r2SCAN+rVV10 gives tetraphosphorus hexaoxide (P$_4$O$_6$) (space group P2$_1$/m) a formation energy of -1.6 eV/atom. As measured, it has a formation enthalpy of -1640.1 kJ/mol (298 K).
RPBE gives TmCoC$_2$(100) (space group Amm2) (remark: on (100), nearest to Co and Tm) a barrier to splitting adsorbed NH3 in RPBE of 0.70 eV, a transition-state energy for splitting NH3 in RPBE of -0.19 eV and an energy of NH3's fragments side by side in RPBE of -1.15 eV.
hybrid DFT (HSE06) gives K$_2$TeCl$_4$ (space group I4/mmm) a calculated band gap of 2.9 eV.
r2SCAN+rVV10 gives ZnAl$_2$Se$_2$S$_2$(110) (space group C2) (remark: may be polar) a surface energy of 0.7 J/m2.
r2SCAN0 gives gahnite (zinc aluminate) a net magnetic moment of 0.0 μB/atom.
DFT (r2SCAN) predicts that Cu$_2$HfGa(0001) (space group P6$_3$/mmc) (slab: large) has an adsorption energy of H2O by r2SCAN of -1.17 eV, an adsorption energy of NH3 by r2SCAN of -1.40 eV and an adsorption energy of H2O less that of NH3 by r2SCAN of 0.227 eV.
r2SCAN+rVV10 gives a neutral aluminum vacancy defect in AlSiTe (space group R$\bar{3}$m) a change of the net moment by a vacancy of 0.00 μB.
DFT (r2SCAN) gives ZrMn6GaSi5 (space group P-6m2) a volume of 13 Å³/atom.
hybrid DFT (HSE06) predicts that Cu$_2$C$_5$NH$_{12}$Br$_3$ (space group P$\bar{1}$) has a calculated band gap of 3.7 eV.
DFT (r2SCAN) predicts that Cs$_2$AgNbS$_4$(001) (space group Fddd) has a surface energy of 0.1 J/m2.
r2SCAN+rVV10 predicts that Mn$_2$TiTe$_4$ (space group C2/m) has a formation energy of -0.6 eV/atom.
DFT (r2SCAN) predicts that Ru15GeB24 (space group P3m1) has a density of 8.15 g/cm³, an energy above competing phases of 111 meV/atom, a cohesive energy of 6.40 eV/atom and a states at Fermi level of 0.21 per eV per atom.